Within r2SCAN+rVV10, interstitial Ti in zinc-blende InSb (space group F-43m) is found to have a distance from the Ti atom to its nearest neighbour, Sb (charge +3) of 2.80 Å, a distance from the Ti atom to its nearest neighbour, Sb (charge +2) of 2.82 Å and a distance from the Ti atom to its nearest neighbour, In (charge +1) of 2.94 Å.